DFT results

According to HSE06, wurtzite AlAs in P63mc, no. 186 has a calculated width of the largest electronic gap close to EF of 2.447 eV and a calculated gap between the highest occupied and lowest unoccupied levels of 2.447 eV. When AlAs (F-43m) is measured, the band gap is 2.15 eV (300 K).
According to r²SCAN, Co replacing Sn in rutile SnO2 (1 in 8) has a substitution energy of 3.60 eV.
At the SevenNet-l3i5 (machine-learned potential) level, a neutral Al vacancy (site 1 of 2) in Ga2Al4P3Sb3 in P-4m2 (24-atom cell, from the pure elements) shows an E_form of 2.20 eV.
According to HSE06, Cl replacing Te in trigonal MoNbSe3Te in P-3m1, no. 164 (1 in 6) has an electronic DOS in a window of about ±0.4 eV centered on the Fermi energy of 0.321 states/eV per atom.
According to r²SCAN, neutral interstitial Rb in cubic FeRbCs2F6 in Fm-3m, no. 225 (30-atom cell) has a displacement d_max of the most displaced host atom of 0.661 Å.
At the v2-sregTM level, Sb replacing Te (site 1 of 6) in triclinic Hg2Cd3MgTe6 in P1, no. 1 (1 in 12) shows a calculated width of the largest electronic gap close to EF of 0.384 eV and a calculated gap between the highest occupied and lowest unoccupied levels of 0.000 eV.
According to PET-MAD-S 1.6 (machine-learned potential), monoclinic WRb2ClI3Br2 in Cm, no. 8 has a formation energy of -1.17 eV atom⁻¹.
According to HSE06, monoclinic Ag2RbCsSSe in Pm, no. 6 has a V/N of 38.3 Å³/atom.
According to HSE03, a (100)-oriented film of In2CuPd8 (about 13 Å thick (on the ordered crystal's own axes)) (remark: doubtful: this k-mesh is coarse for a metal) has a vacuum work function of 4.29 eV.
At the GGA-PBEsol level, orthorhombic NiCu3Ru2W2 in Fmmm, no. 69 shows a V/N of 12.8 Å³/atom.
According to r²SCAN, the (100) face of orthorhombic Al5AuPtLa in Imm2, no. 44 (8.3 Å film) has an average distance from each atom to its closest neighbor of 2.573 Å, a film thickness measured between the outermost atomic centers of 6.343 Å and a smallest interatomic separation of 2.392 Å.
At the HSE06 level, Al replacing vanadium in trigonal VMoTe4 in P-3m1, no. 164 (1 in 6) shows a calculated gap between the highest occupied and lowest unoccupied levels of 0.000 eV, a total spin moment ms of the cell of 6 μB and a largest atomic spin magnetic moment of 1.923 μB.
According to LDA, Ta replacing Zn in stannite-type ZnCu2GeTe4 (1 in 4) (remark: doubtful: it includes the strain energy of another functional's geometry) has a substitution energy of 1.98 eV.
According to HSE06, neutral interstitial Nb in monoclinic NbTaO5 in P2/m, no. 10 (28-atom cell) (remark: doubtful) has a total spin moment ms of the cell of 0.500 μB and a largest atomic spin magnetic moment of 0.500 μB.
At the TASK level, triclinic Ga3Al3N5P in P1, no. 1 shows an average electron effective mass of 0.25 m_e.
At the r²SCAN level, the (001) face of orthorhombic Ti3SiC in Pnma, no. 62 (11.8 Å film) shows an electronic DOS in a window of about ±0.2 eV centered on the Fermi energy of 0.783 states/eV per atom.